BaZrO<sub>3</sub> perovskite with 2 Er on Zr sites and 1 oxygen vacancy per 8 f.u., minimum-energy configuration among those tried, full stress relaxation, space group 25, pseudocubic axes a ≤ b ≤ c; PBEsol on r2SCAN+rVV10 geometries (remark: not checked against measurements); average Born effective charge of Er along the a axis: 2.87 e; ⟨Z*<sub>bb</sub>⟩ of Er: 4.51 e; mean erbium Born dynamical charge along c: 4.50 e; average Born effective charge of O along the a axis: -2.79 e; ⟨Z*<sub>bb</sub>⟩ of O: -2.82 e; mean oxygen Born dynamical charge along c: -2.84 e